Calculated properties

According to PBEsol, AlRhLi<sub>2</sub> (#216) (+3.6% uniaxial deformation along [110]) has a DOS near E<sub>F</sub> (about ±0.2 eV) of 0.335 states/eV per atom, an average Fermi velocity of 7.620 10⁵ m/s and a longitudinal stress in uniaxial tension (+) or compression (−) of 4.393 GPa.
At the revTPSS level, ordered Ta<sub>0.5</sub>Nb<sub>0.5</sub>O<sub>2</sub> (#65) shows a DOS near E<sub>F</sub> (about ±0.2 eV) of 0.472 states/eV per atom.